Si2O3Te (Ima2, orthorhombic); DFT (r2SCAN); cell volume per atom: 21.0 A^3/atom
ScAg2Al (Fm-3m); DFT-PBEsol; resistivity of a square wire of width 8 nm at 300 K: 28.8 μΩ cm